Simulation summary

Within WC, Ru4NiCu3Al8 (space group No. 38) (-1% isotropic strain within the (010) plane) is found to have an electronic DOS in a window of about ±0.4 eV centered on the Fermi energy of 0.356 states/eV per atom.
Within r2SCAN, strontium nitride (space group No. 12) (uniaxial [100] strain of +3%, laterally clamped) is found to have a CBM effective mass of 0.25 m0.